Computed values

| crystal | case | functional | remark | result |
|---|---|---|---|---|
| three-step thermal ALD process for MoSi2 with a Mo(C6H6)2 dose, a SiCl4 dose and a H2 dose, in that order, on Mo/Si-terminated tetragonal MoSi2(110) | doses: 10 Pa for 2 s then 100 Pa for 10 s then 100 Pa for 10 s, with 5 s purges | a mean-field microkinetic model on rev-vdW-DF2 (worse than guessing on published processes) | this model missed its lab check; the model has no sink for the precursor's carbon, so any that stays limits growth; no growth of MoSi2, with solid C favoured; that may be false, as this functional puts deposition too far uphill | net areal density of Mo atoms added per cycle at 400 °C 0.00 atoms/nm²; net areal density of Si atoms added per cycle at 400 °C 0.00 atoms/nm² |
| thermal ALD cycle Mo(C6H6)2 / purge / N2H4 / purge for Mo on Mo(111) | doses: 10 Pa for 2 s then 100 Pa for 10 s, with 5 s purges | a mean-field microkinetic model on rev-vdW-DF2 (worse than guessing on published processes) | this model missed its lab check; the model has no sink for the precursor's carbon, so any that stays limits growth; saturation is unsure, as dense layers rebuild the surface; no growth of Mo, with solid C favoured; that may be false, as this functional puts deposition too far uphill | net areal density of Mo atoms added per cycle at 200 °C 0.00 atoms/nm² |